Calculated properties

Task: estimate the HSE06 on r2SCAN geometries result for a Zn atom (neighbours O at 1.86, 1.95 and 2.10 Å; H at 1.69 Å; nearest metal Zn at 2.70 Å; 1.69 Å from the defect) at an O vacancy holding one H (charge 0; as H on metal; the missing O was bonded to 1 In and 3 Zn; nearest metals Zn at 1.9 Å, Zn at 2.1 Å, Zn at 2.3 Å, In at 2.5 Å and Ga at 3.7 Å) in amorphous InGaZnO4 generated with a cooling rate of 270 K/ps (remark: a learned potential made the glass; the structure isn't a minimum in HSE06; this form is never the stable one in HSE06).
Answer: integrated s spin density within the atom's PAW sphere 0.003 electrons, p spin population ρ_p inside the atom's PAW sphere 0.004 electrons and l = 2 spin population in the atom's PAW augmentation sphere 0.001 electrons